Simulation summary

We ran r²SCAN+rVV10 on the band of the symmetric Hf-N stretch of N bonded to two C and Hf (mixed with the rock of CH3 bonded to N; symmetric N-C stretch of CH3 bonded to N; one mode per cell) at the reacting site after the step Ge-H* + Hf(NMe2)4 → Ge-Hf(NMe2)3* + HNMe2 on Ge(111), with one H on each top Ge atom (1.2 nm² cell) (remark: not checked against measurements; the product may have lower forms) and found that its infrared intensity per cell for polarization perpendicular to the surface is 1.3 km/mol.

When the band of the umbrella of GeH3 bonded to Si (mixed with the umbrella of GeH3 bonded to Ge; one mode per cell) at the reacting site after the step Ge2H6(g) → GeH3* + GeH3* (at two bonded surface atoms (bare Si and bare Ge)) on otherwise hydrogen-terminated Si(110) surface (1.3 nm² cell) is calculated with GGA-PBEsol (remark: not checked against measurements; the product may have lower forms), the infrared intensity per cell for polarization perpendicular to the surface is 97 km/mol.

When the band of the twist of SiH2 bonded to two O (mixed with the bend of OH bonded to two Zn; one mode per cell) at the reacting site after the step O-H* + O-SiH2(NEt2)* → (O)2SiH2* + HNEt2 (earlier: SiH2(NEt2)2 binds at O-H and loses NEt2 as HNEt2) on amorphous InGaZnO<sub>4</sub> surface with 6.9 OH groups per nm² (1.2 nm² cell) is calculated with r²SCAN+rVV10 (remark: not checked against measurements; one small patch, and a learned potential made the glass; the product may have lower forms), the infrared intensity per cell for polarization perpendicular to the surface is 4.9 km/mol.

We ran r²SCAN+rVV10 on the band of the bend of NH bonded to two Si (mixed with the antisymmetric Si-N stretch of NH bonded to two Si; the higher in wavenumber of 2 such; one mode per cell) at the reacting site before the step N-H* + Hf(NMe2)4 → N-Hf(NMe2)3* + HNMe2 on amorphous Si<sub>3</sub>N<sub>4</sub> surface terminated with 4.3 NH<sub>2</sub> and 4.3 NH groups per nm² (1.2 nm² cell) (remark: not checked against measurements; one small patch, and a learned potential made the glass) and found that its infrared intensity per cell for polarization perpendicular to the surface is 6.0 km/mol.

When the band of the Si-O stretch of OH bonded to Si (mixed with the motion of the slab's own bonds; 4 modes per cell) at the reacting site after the step B-O-H* + HfCl4 → B-O-HfCl3* + HCl (earlier: BCl3 binds at O-H and loses Cl as HCl, then H2O replaces the grafted group's Cl with OH, releasing HCl (twice)) on α-cristobalite SiO<sub>2</sub>(101) surface with 4.9 single silanol groups per nm² (1.6 nm² cell) is calculated with GGA-PBEsol (remark: not checked against measurements; the product may have lower forms), the infrared intensity per cell for polarization perpendicular to the surface is 100 km/mol.

When the band of the bend of CH bonded to two C and Mo (mixed with the C-C stretch of CH bonded to two C and Mo; bend of CH bonded to two C and two Mo; the higher in wavenumber of 2 such; one mode per cell) at the reacting site before the step C5H5* → C5H4* + H* (earlier: Cp is adsorbed alone) on clean Mo(110) (1.1 nm² cell) is calculated with r²SCAN+rVV10 (remark: not checked against measurements), the infrared intensity per cell for polarization perpendicular to the surface is 0.0 km/mol.

We ran rev-vdW-DF2 on the band of the Al-O stretch of OH bonded to Al (one mode per cell) at the reacting site before the step O-H* + SiMe3(NMe2) → O-SiMe3* + HNMe2 on hydroxyl-covered α-Al<sub>2</sub>O<sub>3</sub>(1-102) with terminal OH at 4.1/nm² and bridge-bonded OH at 4.1/nm² (1.2 nm² cell) (remark: not checked against measurements) and found that its infrared intensity per cell for polarization perpendicular to the surface is 27 km/mol.

When the band of the Si-O stretch of O bonded to Hf and Si (one mode per cell) at the reacting site after the step O-H* + Si(nPr)Cl3 → O-Si(nPr)Cl2* + HCl on hydroxylated (-111) surface of monoclinic HfO<sub>2</sub> with 2.3 terminal OH/nm² and 2.3 bridging OH/nm² (1.3 nm² cell) is calculated with r²SCAN+rVV10 (remark: not checked against measurements; the product may have lower forms), the infrared intensity per cell for polarization perpendicular to the surface is 78 km/mol.

We ran GGA-PBEsol on the band of the umbrella of CH3 bonded to Si (one mode per cell) at the reacting site before the step SiMe3* → SiMe2* + Me* (earlier: SiMe3(NMe2) dissociates at its bond to NMe2) on clean Ru(0001) (1.0 nm² cell) (remark: not checked against measurements) and found that its infrared intensity per cell for polarization perpendicular to the surface is 2.4 km/mol.

We ran r²SCAN+rVV10 on the band of the symmetric N-C stretch of CH3 bonded to N (mixed with the rock of CH3 bonded to N; one mode per cell) at the reacting site after the step SiMe3(NMe2) → SiMe3* + NMe2* on bare GaN(10-10) (1.0 nm² cell) (remark: not checked against measurements; the product may have lower forms) and found that its infrared intensity per cell for polarization perpendicular to the surface is 12 km/mol.

When the band of the Ir-H stretch of IrH bonded to 9 Ir and Si (one mode per cell) at the reacting site before the step SiH2Cl* → SiH2* + Cl* (earlier: SiH2Cl2 dissociates at its bond to Cl) on clean Ir(111) (1.0 nm² cell) is calculated with r²SCAN+rVV10 (remark: not checked against measurements; one H had left the Si atom beforehand, which the equation doesn't show), the infrared intensity per cell for polarization perpendicular to the surface is 0.7 km/mol.